Calculated properties

## chalcopyrite CuGaTe₂ in I4̄2d, #122, substitutional iron on the copper site, 1-in-8 replacement
r²SCAN+rVV10 results
remark: doubtful: it includes the strain energy of another functional's geometry
substitution energy: 0.84 eV

## Zn₆SSe₅ in Pmm2, #25, substitutional tellurium on the selenium site (site 2 of 3), 1-in-10 replacement
PBEsol results
substitution energy: 0.70 eV

## Co2Ge3O8 in C2/m
PBEsol+DMFT results
highest long-lived on-site d-electron moment in the paramagnetic (PM) phase: 2.911 μ_B
largest instantaneous d-shell moment m_inst: 2.929 μ_B

## Ti₃AuAl₂ in P4/mmm, #123, (110) surface, 8.0 Å thin film
vdW-DF3-opt1 results
D(E) averaged from about 0.2 eV below to about 0.2 eV above EF: 1.262 states/eV per atom

## Ti₂WNi in P4/mmm, #123
mTASK results
D(E) averaged from about 0.4 eV below to about 0.4 eV above EF: 0.815 states/eV per atom

## CsLuTe₂ in R3̄m, #166, (112̄0) surface, 8.8 Å thin film
r2SCAN results
ionisation energy: 4.38 eV

## Ti₃Sb in I4/mcm, #140, (101) surface, 7.0 Å thin film
r²SCAN+SOC results
electron work function: 3.60 eV

## AlGa₃Se₂S₂Te₂ in P1, #1
HSE12 results
absorption edge at α = 10 μm⁻¹: 3.482 eV
reflectivity R(λ = 589 nm): 19.15 %
refractive index n (λ = 589 nm): 2.556
optical extinction coefficient at a wavelength of 589 nm: 0.000
refractive index n (λ = 193 nm): 2.618
optical extinction coefficient at a wavelength of 193 nm: 1.825

## Ag₈Sn in I4/mmm, #139
r2SCAN results
bulk modulus K: 96 GPa

## Ag₂SiS₃ in Cmc2₁, #36, (100) surface, 11.4 Å thin film
HSE06 results
calculated Eg^dir: 2.983 eV

## CsFeMo₂O₈ in P3̄, #147, neutral iron antisite on the molybdenum site, 36-site supercell
PBEsol+DMFT results
remark: not the ground state
highest long-lived on-site d-electron moment in the paramagnetic (PM) phase: 4.590 μ_B
largest instantaneous d-shell moment m_inst: 4.634 μ_B

## Li₇TaO₆ in R3, #146, substitutional tin on the lithium site (site 1 of 3), 1-in-14 replacement
LDA results
total spin magnetic moment of the cell: 1 μ_B
maximum spin magnetic moment on a single atom: 0.129 μ_B